First-principles data

Within MS2, KSrAs (F-43m) is found to have a hole mass (harmonic mean over directions) of 1.383 m_e.
Within optB88-vdW, RuAsP (Pmn21) is found to have a hole mass (harmonic mean over directions) of 0.315 m_e.
RbAu3Te2 (P-3m1) was studied in WC, where its hole mass (harmonic mean over directions) equals 0.530 m_e.
Mg2CdZnO4 (Cm) was studied in PBEsol+U (remark: doubtful), where its hole mass (harmonic mean over directions) equals 1.291 m_e.
CdP2O6 (P-31m) was studied in DFT-HSE06 (remark: doubtful), where its hole mass (harmonic mean over directions) equals 1.282 m_e.
Within rVV10, NaH2I (P21/m) (remark: doubtful) is found to have a hole mass (harmonic mean over directions) of 1.222 m_e.
Within SOGGA, SnPbSi2O8 (P2/m) is found to have a hole mass (harmonic mean over directions) of 1.467 m_e.
Ca2Cd3ZnO6 (C2) was studied in vdW-DF2 (remark: doubtful), where its hole mass (harmonic mean over directions) equals 2.243 m_e.
Within DFT-r2SCAN, Ba2Mg2Sb2O (P63/mmc) is found to have a hole mass (harmonic mean over directions) of 0.282 m_e.
Within DFT-HSE06, K2YbCl4 (I4/mmm) (remark: doubtful) is found to have a hole mass (harmonic mean over directions) of 9.290 m_e.
Within mBEEF, Cd2Be2S3Se (Amm2) is found to have a hole mass (harmonic mean over directions) of 0.503 m_e.
Within DFT-r2SCAN, YInSe2 (R-3m) is found to have a hole mass (harmonic mean over directions) of 0.232 m_e, a shear modulus (Hill average) of 23.83 GPa, a Young's modulus (Hill average) of 59.86 GPa, an elastic constant C11 of 75.76 GPa and an elastic constant C12 of 20.77 GPa.
Bi3SbS3Te3 (Pm) was studied in rVV10 (remark: doubtful), where its hole mass (harmonic mean over directions) equals 0.209 m_e.
Within DFT (LDA), Cd2Sc2O5 (R3m) is found to have a hole mass (harmonic mean over directions) of 0.845 m_e.
Within DFT (LDA), YScAs2O8 (I-4m2) is found to have a hole mass (harmonic mean over directions) of 2.448 m_e.
Sr2GeSiN4 (I-4) was studied in optB88-vdW, where its hole mass (harmonic mean over directions) equals 1.384 m_e.
Within DFT-PBEsol, SbB3O6 (C2) (remark: doubtful) is found to have a hole mass (harmonic mean over directions) of 2.459 m_e.
Within r2SCAN+D4, RbZn2BO3Br2 (R32) is found to have a hole mass (harmonic mean over directions) of 2.126 m_e.
Within DFT-PBEsol, LiCuIn2Se4 (I-42m) (remark: doubtful: the gap is so narrow that the bands may be inverted) is found to have a hole mass (harmonic mean over directions) of 0.195 m_e.
Within r2SCAN+SOC, Na3As (Pm-3m) (remark: doubtful) is found to have a hole mass (harmonic mean over directions) of 1.355 m_e.
Within DFT-r2SCAN, Rb2AuI (R3m) (remark: doubtful) is found to have a hole mass (harmonic mean over directions) of 4.275 m_e.
Within r2SCAN+D3(BJ), KPtO6I (P312) (remark: doubtful) is found to have a hole mass (harmonic mean over directions) of 8.493 m_e.
RbLi2BiBr6 (R-3) was studied in DFT-r2SCAN, where its hole mass (harmonic mean over directions) equals 2.188 m_e and its highest zone-centre vibration of the computed cell equals 247.4 cm⁻¹.
Within DFT-r2SCAN, Cd3Be3S2Se4 (P3m1) is found to have a hole mass (harmonic mean over directions) of 0.495 m_e.